First-principles data

crystal; space group; system; theory; remark; result
Co2Ru3Mo; P-6m2, no. 187; -; MACE-MPA-0 (machine-learned potential); -; "elastic constant C44 98.24 GPa; Poisson's ratio (Hill average) 0.316; longitudinal speed of sound in a polycrystal 6.222 km/s; transverse speed of sound in a polycrystal 3.228 km/s; elastic Debye temperature 454.9 K"
CuBaSO; Pmmm, no. 47; +1.5% uniaxial strain along [001]; vdW-DF3-opt2; -; theoretical band gap 0.00 eV
W7Ti; P4/mmm, no. 123; -; BEEF-vdW; -; density of states within about 0.2 eV of the Fermi level 0.396 states/eV per atom
YPt2Pb; P63/mmc; -; PET-OMat-S (machine-learned potential); -; "shear modulus (Hill average) 28.03 GPa; Young's modulus (Hill average) 77.37 GPa; elastic constant C11 151.3 GPa; elastic constant C12 115.9 GPa; elastic constant C13 74.57 GPa; elastic constant C33 145.1 GPa"
AlAu6La2; P-3m1, no. 164; -; PBEsol; -; formation energy -0.67 eV per atom
NbZr5C2As2; Amm2, no. 38; -; PET-OMat-S (machine-learned potential); -; volume 17.0 Å³ per atom
Nb4Ga3; P6/mmm; -0.5% uniaxial strain along [1-100]; SG4; -; "density of states within about 0.2 eV of the Fermi level 0.839 states/eV per atom; energy relative to the unstrained cell 0.355 meV/atom; uniaxial stress, positive in tension -1.054 GPa"
antifluorite dimagnesium plumbide; -; -; LDA; without LO-TO splitting; highest zone-center phonon frequency 205 cm⁻¹